Computed values

Q: What does r2SCAN give for In2GaAsP2 (No. 119)?
A: The theoretical bandgap energy is 0.8 eV.

Q: What does HSE06 give for VWTaO6 (No. 102) (remark: not the ground state; doubtful)?
A: The theoretical bandgap energy is 0.7 eV.

Q: What does HSE06+D3 give for ScBr2I (No. 12)?
A: The theoretical bandgap energy is 3.7 eV.

Task: estimate the PBE0 result for antiperovskite Ba3SnO (Pm-3m).
Answer: theoretical bandgap energy 0.5 eV

Q: What does LAK give for CoNiCuSn2 (No. 156) (on the lattice of CoNiCuAl2)?
A: The theoretical bandgap energy is 0.0 eV.

Q: What does DSH give for InAl2PAs2 (No. 44)?
A: The theoretical bandgap energy is 2.3 eV.

Task: estimate the GW (G0W0 from r2SCAN) result for HgZn7S6Te2 (P3m1) (+1% biaxial strain in the (0001) plane).
Answer: theoretical bandgap energy 1.2 eV

Q: What does PBEsol give for YHfN2 (R-3m)?
A: The theoretical bandgap energy is 0.0 eV.

Q: What does HSE06 give for K2Al2Po3Te (No. 42)?
A: The theoretical bandgap energy is 2.1 eV.

Q: What does HSE06 give for BeCdZn2S4 (No. 160)?
A: The theoretical bandgap energy is 2.9 eV.

Task: estimate the PBEsol result for K2SbO3F (No. 107).
Answer: theoretical bandgap energy 1.1 eV

Task: estimate the HSE06+D3(BJ) result for Zr3S2Se4 (No. 156) (on the lattice of Ti3S2Se4).
Answer: theoretical bandgap energy 0.0 eV

Q: What does PBEsol give for Li2CdSiSe2Te2 (No. 42)?
A: The theoretical bandgap energy is 0.9 eV.

Task: estimate the HSE06 result for LaHgSbO (No. 129) (on the lattice of LaHgAsO).
Answer: theoretical bandgap energy 0.0 eV

Q: What does HSE03 give for Zr3Pt (No. 223)?
A: The theoretical bandgap energy is 0.0 eV.

Q: What does HISS give for Cs2KInBr4 (No. 10) (at 3 GPa)?
A: The theoretical bandgap energy is 3.7 eV.